tetragonal ordered Sc₃In₀.₅Ga₀.₅ (P4/mmm, No. 123), Vac_Ga⁰, periodic cell with 32 atoms
functional: LDA
remark: doubtful: the average over energy may be far from the value at the Fermi level itself, and can even change the other way
electronic DOS in a window of about ±0.4 eV centered on the Fermi energy: 1.504 states/eV per atom

W2CoPt4Cu (P4/mmm), neutral Pt-on-W antisite (next to 4 Cu and 8 Pt), 32-atom cell
functional: r²SCAN
avg. 1NN radial relaxation around the defect (+ outward, − inward): 0.033 Å
largest displacement of a host atom: 0.072 Å